Calculated properties

GGA-PBEsol predicts that Hf$_2$GaN in R3m, No. 160 (P = 7.5 GPa) has an electronic density of states near the Fermi level (within about 0.2 eV) of 0.331 states/eV per atom, an average Fermi velocity of 5.240 10⁵ m/s, an orientationally averaged unscreened plasma frequency of 4.308 eV, an in-plane Drude plasma frequency of 4.701 eV, an intraband plasma frequency ω$_p$ (E ∥ c) of 3.388 eV and a bulk resistivity × MFP, directional mean of 15.50 10⁻¹⁶ Ω m².

PET-OMAD-S (machine-learned potential) gives BaAs$_2$B$_2$O$_7$ in R32, No. 155 a volume per atom of 12.9 Å^3/atom.